Computed values

The etch step H2O2(g) → H2O (near the surface, with no covalent bond to it) + O (on the site's neighbour Si and a further Si), with the surface's Si-Si parted (the first reaction of H2O2 near the Si-Si back bond of (*Si)2(*SiH)SiH; biaxially strained by +2%) on (2×1) Si(100) with one hydrogen atom chemisorbed on each atom of the surface dimers (simulation box with 1.23 nm² in-plane area) was studied in transition-state theory on HSE06-D3(BJ)//r2SCAN+rVV10 (remark: r2SCAN+rVV10 missed its lab check on barriers; another bond may react more easily), where its common logarithm of the rate in s⁻¹ per empty site for crossing the barrier from the gas at 1 Torr and 25 °C equals -11.9, its common logarithm of the rate in s⁻¹ per empty site for crossing the barrier from the gas at 1 Torr and 250 °C equals -5.8, its common logarithm of the rate in s⁻¹ per empty site for crossing the barrier from the gas at 1 Torr and 600 °C equals -2.3, its log₁₀[k(25 °C)/s⁻¹] for reaction from the adsorbed complex equals -6.2, its log₁₀[k(250 °C)/s⁻¹] for reaction from the adsorbed complex equals 1.4 and its log₁₀[k(600 °C)/s⁻¹] for reaction from the adsorbed complex equals 5.5.
The reaction O-H* + AsCl3 → O-AsCl2* + HCl (first ligand exchange) on α-cristobalite SiO₂(101) surface with 4.9 single silanol groups/nm² (simulation box cross-sectional area: 1.63 nm2) was studied in transition-state theory on rev-vdW-DF2//r2SCAN+rVV10 (remark: r2SCAN+rVV10 missed its lab check on barriers), where its log10(kf/s⁻¹) at 300 °C starting from the adsorbed pre-reaction complex equals 4.3 and its log10(kf/s⁻¹) at 400 °C starting from the adsorbed pre-reaction complex equals 5.3.
Within DD-PBE0, interstitial O in amorphous In-Ga-Zn-O with an In:Ga:Zn atomic ratio of 1:1:2 (where the defect of charge 0 is a peroxide species, first O coordinated to Ga at 1.93 Å and Zn at 2.04 Å, second to Ga at 1.89 Å and Zn at 1.97 Å, EF at the bottom of the conduction band, with respect to 1/2 O₂) (remark: a learned potential made the glass; not checked against measurements, and a related check on crystals missed; one site in one model; includes a lasting rearrangement of the glass) is found to have a formation energy of the defect in the 0 charge state of 1.03 eV.
The aluminum-vacancy pair (Al_{Si}–Vac_{O}) in HfO₄Si [I4₁/amd] (charge 0, spin 1/2, about Cs symmetry, nucleus: O with 1 Si at 1.65 Å and 2 Hf at 2.15 to 2.24 Å, 3.85 Å from the atom with the most spin) was studied in PBEsol on HSE06 geometries (remark: the sign means little, as η is near 1), where its CQ(¹⁷O) equals 3.23 MHz.
Cl-covered Ru(101̄0) at a coverage of 4.4 Cl atoms/nm², starting from the clean surface (periodic surface cell, 0.92 nm² in area) was studied in r2SCAN+rVV10 (remark: from a provisional projection; its electronic state is in doubt; r2SCAN+rVV10's magnetism here may be an artefact), where its ⟨ICOHP⟩ of intact Ru–Ru back bonds, before modification, surface Ru sites taking up 1 added Cl equals -1.64 eV and its average back-bond ICOHP to Ru after surface modification (unbroken bonds, surface Ru with 1 added Cl) equals -1.56 eV.
Within RPBE on rescaled rev-vdW-DF2 geometries, the Sn_Ti defect 0.4 Å beneath the Si/Ti-terminated (210) surface of TiSi (b shortest, a longest axis, Sn relaxes away from the substitutional position) (remark: the same calculation in rev-vdW-DF2 missed its lab check on pure metals) is found to have a substitution energy E_sub (Sn from solid α-Sn, Ti to solid Ti) of 1.84 eV and an energy of segregation from the corresponding site 5.1 Å deep to this site (negative if favorable) of -2.70 eV.
Within HSE06, a gold substitutional on indium (Au_{In}) in AlInP₂ [P4̄m2] (remark: spin-orbit coupling matters here, and is left out; less sure for a partly filled d or f shell) is found to have a donor level (+1/0) above Ev of 0.23 eV, a donor level (+1/0) below Ec of 2.04 eV, an acceptor level (0/-1) above Ev of 0.62 eV, an acceptor level (0/-1) below Ec of 1.65 eV, a double acceptor level (-1/-2) above Ev of 1.23 eV and a double acceptor level (-1/-2) below Ec of 1.03 eV.
An O atom (bonded to 1 In, 1 Ga and 1 Zn; 3.23 Å from the defect) at an O vacancy (charge 0; the missing O was bonded to 1 In and 2 Zn; nearest metals Zn at 1.7 Å, Zn at 1.8 Å, In at 1.8 Å, In at 3.2 Å and Ga at 3.5 Å) in amorphous oxide with a metal composition of In:Ga:Zn = 3:1:2 was studied in r2SCAN (remark: not checked against measurements; a learned potential made the glass; with the core hole its sign may differ), where its initial-state contribution to the O 1s binding energy shift from the average over O atoms in the defect-free film equals -0.25 eV and its initial-state ΔBE(O 1s) vs. the same atom without the defect equals -0.02 eV.
Within HISS, an O vacancy with added S near the interface of amorphous HfO2 on amorphous In2O3 (0.0 Å into the amorphous HfO2 from interface 1) (remark: one site in one model; one charge is only metastable; the glass itself may hold the carrier; the defect moves or rebonds away from this site; includes a wider rearrangement of the stack; an unsure charge correction; its depth differs with its charge; the same calculation in HSE06 missed its lab check) is found to have a thermodynamic charge-state transition energy (+6/+5) measured from the valence band top of amorphous In₂O₃ of 3.61 eV and a thermodynamic charge-state transition energy (+4/+3) measured from the valence band top of amorphous In₂O₃ of 3.82 eV.
Within LDA on r2SCAN+rVV10 geometries, an MFM capacitor at V = 0 (film: Pca21 Hf₀.₅Zr₀.₅O₂ (001), both electrodes: Mo (110)) (8 cation planes thick, ordered alloy, bcc Mo strained to fit the film, abrupt single-domain model, polarization counted from cubic fluorite, polarized from bottom to top, with one O vacancy between cation planes 7 and 8 from the bottom, on a site that is threefold in the bulk, one per 79 Å², neutral cell) (remark: not checked against measurements) is found to have a formation energy of a vacancy with respect to O₂ at 0 K, without correction of 6.05 eV.
Within rev-vdW-DF2, HMe-amd* → Me-amd* + H* on the Co/Si-terminated CoSi₂(110) surface (HMe-amd: N,N'-dimethylacetamidine, Me-amd: N,N'-dimethylacetamidinate) is found to have a d(N–H) at the transition state for the bond being cleaved of 1.33 Å, a ν‡ (magnitude of the imaginary frequency, fixed slab) of 1045 1/cm, a net adsorbate charge at the transition state from Bader analysis of -0.45 e and a change in forward activation energy on including zero-point energy of -0.15 eV.
Within r2SCAN+rVV10//rev-vdW-DF2, gaseous AlC8H20NO in the saturated vapor over solid Al2(C6H14NO)2(Me)4 (C6H14NO has SMILES CC(C)N([O-])C(C)C) (molecular crystal, space group P-1, 1 formula unit per primitive cell) (remark: the same calculation in rev-vdW-DF2 missed its lab check on differences between like compounds; melting and decomposition are ignored; a very soft mode may overstate the entropy and pressure) is found to have a mole fraction at T(P_vap = 1 Torr) of 0.00091.
Within PBEsol on r2SCAN geometries, a gallium interstitial defect (Gaᵢ) in NTi₂ [P4₂/mnm] (remark: not checked against measurements) is found to have a dissolution energy of Ga, referenced to bulk Ga of 3.74 eV.
MoO₂F₂* → MoOF₂* + O* on Mo(110) precovered with 14.3 Al/nm² (slab area 1.12 × 10⁻¹⁴ cm² per cell) was studied in optB88-vdW//rev-vdW-DF2 (remark: the same calculation in rev-vdW-DF2 missed its lab check on clean surfaces' barriers; the clean surface was searched harder than the layer), where its ΔEa,app (covered − clean), with gas-phase reference states equals 0.81 eV.
the wet-etch reaction in which aqueous NH₂O⁻ breaks the Ge-Ge bond of germanium modeled as a GeH(OH)₂-GeH₃ cluster (associative attack at 1 molar etchant, with 3 more water molecules included explicitly) was studied in B3LYP-D4/C-PCM (remark: this method missed its lab check; ωB97M-V's barriers for Ge and SiGe are far above those from measured etch rates), where its free-energy increase ΔG at 25 °C between the two states identified by ωB97M-V as setting the barrier equals 76.0 kJ/mol.
Within RPBE, the nitrogen-rhenium pair (N_{S}–Re_{Mo}) in 2H-MoS₂ (2H polytype, at the measured lattice, charge 0, Cs symmetry, local vibrational mode: the 2nd highest of 4) is found to have a harmonic vibrational frequency of 545 1/cm.
the surface reaction Cu(hfac)(cod)* -> Cu(cyclo[CCH₂CH₂CHCHCH₂CH₂CH])(hfac)* + H* over the Al-terminated (001) surface of θ-phase CuAl₂ precovered with 3.8 C₂H₅ per nm² (1.83 nm² cell, cod: 1,5-cyclooctadiene, hfac: hexafluoroacetylacetonate) was studied in optB88-vdW//rev-vdW-DF2 (remark: the same calculation in rev-vdW-DF2 missed its lab check on clean surfaces' barriers; the layer rearranges into a higher form than its reference, and a lower one may exist; an adsorbed state may be short-lived; it may split as it lands; the barrier may be too high, as the path starts above the reactants' lowest state; the surface itself rearranges), where its activation energy from the adsorbed reactant equals 1.31 eV.
gaseous HNMe2 (name: dimethylamine) was studied in binary-encounter-Bethe (BEB) theory on G0W0 levels//ωB97X-D3(BJ) (remark: not checked against measurements), where its kiz (Maxwellian, Te = 2 eV) equals 2.1e-16 m³/s, its kiz (Maxwellian, Te = 3 eV) equals 1.6e-15 m³/s, its kiz (Maxwellian, Te = 5 eV) equals 1.1e-14 m³/s and its kiz (Maxwellian, Te = 10 eV) equals 5.8e-14 m³/s.
Within r2SCAN, potassium diffusion by exchange with a vacancy in Al [Fm3̄m] (substituting for Al, as a complex with a vacant Al site) (remark: not checked against measurements) is found to have a migration energy for three-dimensional diffusion of 1.00 eV, a maximum saddle-point energy of the dopant-moving jumps, with the lowest dopant–vacancy pair as zero of 1.00 eV and an Eb(solute–vacancy), with Eb > 0 for attraction of 0.86 eV.
the wet-etch step in which aqueous OH⁻ breaks the Si-O bond of the SiO₂ cluster model Si(OSiH₃)(OH)₂-OSiH₃ (associative attack at 1 molar etchant, with 6 more water molecules included explicitly) was studied in ωB97M-V/SMD//B3LYP-D4 (remark: this method missed its lab check), where its Gibbs energy of activation at 25 °C taken as the largest increase from the reactants or any preceding minimum equals 65.9 kJ/mol, its log₁₀(k_TST/s⁻¹) per bond (25 °C, [etchant] = 1 M) equals 1.3 and its log10 of the bimolecular Eyring rate constant per bond (L mol⁻¹ s⁻¹, 25 °C, dilute limit) equals 5.7.
As on Al's site in wurtzite AlN [P63mc] (net spin 0 μB at charge 0 and 1 μB at charge -1) was studied in HSE06 (remark: one charge is never the lowest (negative U)), where its acceptor level (0/-1) above Ev equals 4.65 eV and its acceptor level (0/-1) below Ec equals 0.95 eV.
H migration by the interstitial mechanism in MoSi2 [I4/mmm] (no tunneling, in the slowest direction, along [001]) was studied in RPBE + harmonic transition-state theory on rescaled r2SCAN geometries and vibrations (remark: not checked against measurements), where its log₁₀ D (D in m²/s) at 100 °C equals -15.6, its log₁₀ D (D in m²/s) at 400 °C equals -11.0, its log₁₀ D (D in m²/s) at 800 °C equals -8.9, its apparent activation energy of the diffusion coefficient at 400 °C equals 0.76 eV and its common logarithm of the diffusion frequency factor D₀ in m²/s at 400 °C equals -5.3.
Within r2SCAN+rVV10, a bilayer of α-In2Se3-type Al2Te3 (fourfold side down) in AbBcA BaAcB stacking (atomic planes listed from the bottom, A/B/C for anions and a/b/c for cations) (remark: not checked against measurements; rough, as the gap is nearly or fully closed) is found to have a VBM with respect to the top-side vacuum level (at 0.26 of the way from Γ to M) of -5.858 eV, a fraction of the VBM probability density in layer 1 from the bottom of 0.00 %, a fraction of the VBM probability density in layer 2 from the bottom of 100 %, a conduction band minimum at M relative to the top vacuum level of -5.800 eV, a CBM weight on layer 1 from the bottom of 97 % and a CBM weight on layer 2 from the bottom of 3 %.
Within r2SCAN, the metal atom (of those within 4 Å) whose 1s level changes most at interstitial H (charge +1) in underdense amorphous InGaZnO₄ of density 5.24 g/cm³ (remark: such values missed their lab check; a learned potential made the glass; some sites aren't minima in HSE06; some sites include a lasting rearrangement of the glass) is found to have a ⁷¹Ga nuclear quadrupole coupling constant C_Q (mean absolute value, 13 sites with Ga in that position) of 15.8 MHz, a lowest absolute value of e²qQ/h (C_Q) for ⁷¹Ga among 13 such sites occupied by gallium of 7.0 MHz, a maximum absolute ⁷¹Ga quadrupolar coupling constant C_Q among 13 sites where that atom is Ga of 28.4 MHz and a 1σ width of the distribution of ⁷¹Ga quadrupolar coupling magnitudes C_Q over 13 sites where that atom is gallium of 5.9 MHz.
Within r2SCAN, an O atom (bonded to 3 Ga; 2.69 Å from the defect) at an O vacancy holding one H (charge -1; as H on metal; the missing O was bonded to 1 In and 2 Ga; nearest metals Ga at 1.4 Å, Ga at 1.6 Å, In at 2.4 Å, Ga at 2.9 Å and Ga at 3.4 Å) in amorphous In-Ga mixed oxide with a molar In-to-Ga ratio of 1:5 (remark: not checked against measurements; a learned potential made the glass; metals trap two of the electrons, and in HSE06 such forms are almost never as stable as charge +1; without the cell's charged background, about 0.2 eV higher per unit of positive charge; with the core hole its sign may differ) is found to have an initial-state contribution to the O 1s binding energy shift from the average over O atoms in the defect-free film of -0.12 eV and an initial-state ΔBE(O 1s) vs. the same atom without the defect of -0.16 eV.
Within r2SCAN, a Ga atom (bonded to 4 O; 3.66 Å from the defect) at an O vacancy (charge 0; the missing O was bonded to 1 In and 2 Ga; nearest metals Ga at 1.7 Å, Ga at 2.0 Å, In at 2.4 Å, In at 2.9 Å and Ga at 3.7 Å) in amorphous In-Ga mixed oxide with a molar In-to-Ga ratio of 2:1 (remark: not checked against measurements; a learned potential made the glass; it may ionize in a larger cell; with the core hole its sign may differ) is found to have an initial-state contribution to the Ga 1s binding energy shift from the average over Ga atoms in the defect-free film of 0.37 eV and an initial-state ΔBE(Ga 1s) vs. the same atom without the defect of -0.01 eV.
Within r2SCAN molecular dynamics, the recoil ejection of GeCl from the surface of Cl/Si₀.₅Ge₀.₅(100)-(2×1) at a coverage of 1 Cl per dimer atom (1.22 nm² cell, 0 K, initial velocity along the outward normal given to the whole GeCl unit, which is anchored by 3 Ge-Si bonds and whose Ge sits 2.09 Å below the top atom) (remark: not checked against measurements) is found to have an outward translational energy of desorbed GeCl (estimated, 7.903 eV recoil) of 0.08 eV.
Ag [Fm3̄m] (shear plane (110), shear direction [001], remaining stresses zero) was studied in r2SCAN (remark: past the first instability in r2SCAN), where its stiffness of the softest long-wavelength acoustic mode at a shear strain of 17.5% equals -3.1 GPa and its stiffness of the softest long-wavelength acoustic mode at a shear strain of 21% equals -7.4 GPa.
The recoil ejection of O from the surface of hydroxylated anatase TiO2(001), with 4.7 terminal OH per nm² (O recoil perpendicular to and away from the surface, site 1.62 Å below the outermost atom, 2 O–Ti surface bonds, cell area 1.28 nm², 0 K) was studied in r2SCAN molecular dynamics (remark: not checked against measurements), where its min. recoil energy required for ejection equals 10.1 eV and its ratio of the recoil energy threshold to the removal energy with atoms held fixed equals 1.14.
Within PBE0-D3(BJ)//ωB97X-D3(BJ), the gas-phase dissociative electron attachment e⁻ + YCl2(NHtBu) → YCl(NHtBu) + Cl⁻ (remark: not checked against measurements) is found to have a 0 K thermochemical limit for the reaction of 1.80 eV.
Br trapped at a vacancy of Ta in TaC [Fm-3m] (Br next to 5 Ta and 9 C, host C displaced off the lattice sites, including the vacancy's formation, Br taken from HBr with release of H2, removed Ta referred to the pure element) was studied in RPBE on rescaled r2SCAN geometries (remark: not checked against measurements), where its dissolution energy neglecting zero-point vibrations equals 9.46 eV and its heat of solution with the ZPE correction calculated in r2SCAN equals 9.48 eV.
In on Hf's site near the interface of amorphous HfO2 on amorphous InGaZnO4 (0.4 Å into the amorphous HfO2 from interface 1, at a site bonded to 6 O) was studied in HSE06 (remark: one site in one model; a metastable level; not converged with the cell's size; this method missed its lab check; includes rebonding), where its Franck–Condon (vertical) transition level from charge 0 to -1, above Ev of a-InGaZnO₄ equals 2.81 eV, its ionic relaxation energy in charge state -1 after a vertical transition from charge state 0 equals 1.66 eV and its mass-weighted distortion ΔQ (0/-1) equals 11.1 amu^½ Å.